We ran r²SCAN+rVV10 on a (001)-cut slab of θ-Al2O3 (C2/m) with 6 cationic layers and vacuum on both sides (clean slab, indexed to a 11.8 × 2.9 × 5.6 Å bulk cell) (remark: not checked against measurements; it may have no barrier to the lower form; only metastable) and found that its surface stress component parallel to the 2.90 Å lattice vector (positive = tensile) is -0.04 N/m, its surface stress f⊥ (perpendicular to the 2.90 Å cell edge, positive for tension) is 8.47 N/m and its absolute shear surface stress along the 2.90 Å lattice vector is 0.00 N/m.